Simulation summary

At the r2SCAN+U level, Mn5(SO3)2(SO4)(OH)4·2H2O (space group P21/m) shows a m*_DOS (electrons) of 0.53 mₑ, an effective density of states in the conduction band at 300 K of 9.6e+18 cm^-3, a spacing of the two lowest conduction bands in the spin channel of the CBM of 0.56 eV, an exchange splitting between the conduction band minima of the two spin channels of 0.12 eV, a hole effective mass mh* of 25 mₑ and an effective hole mass for density of states calculations of 10 mₑ.